Calculated properties

[r²SCAN] TiGe (P4/mmm): theoretical density = 6.376 g/cm³, average nearest-neighbor distance = 2.783 Å, a-axis length = 2.871 Å, c = 3.808 Å, average distance from the Ge site to its 12 nearest neighbors = 2.812 Å [observed: TiGe (orthorhombic, Pmm2): density 5.86 g/cm³]
[r²SCAN] Ge8S5SeTe2 (P2/m): theoretical density = 5.076 g/cm³, average nearest-neighbor distance = 2.640 Å, a-axis length = 6.915 Å, unit-cell parameter b = 3.949 Å, c = 13.07 Å, lattice parameter β (conventional cell) = 99.56 degrees
[HSE06] zinc blende cadmium selenide, (110) biaxial strain, ε = +1.6%: theoretical density = 5.378 g/cm³, average nearest-neighbor distance = 2.672 Å, shortest Se nearest-neighbour distance = 2.672 Å, d_max from Se to its first coordination shell = 2.684 Å, out-of-plane strain normal to (110) = -1.464 % [observed: unstrained CdSe (zincblende, F-43m): density 5.67 g/cm³]
[r²SCAN] AlMoO2 (R-3m, rhombohedral): theoretical density = 5.848 g/cm³, average nearest-neighbor distance = 1.948 Å, a-axis length = 2.788 Å, c = 19.61 Å, average distance from the Al site to its 2 nearest neighbors = 1.892 Å